Crystal  Symmetry  Case  Functional  Electron affinity [eV]
orthorhombic ordered Ga0.5Al0.5As  Pmn2_1, orthorhombic  (1 0 0) surface, slab thickness = 6.1 Å  DFT (r2SCAN)  4.84
tetragonal ordered Sc0.5Al0.5N  P4/mmm, tetragonal  (1 1 0) surface, slab thickness = 8.7 Å  DFT-PBE  2.25
LaYS3  P3m1  (11-20) surface, 9.0 Å film  HSE06@PBE  2.09
Sn2ZnO3  P21/m  sheet, 2 layers  PBE+D3  3.24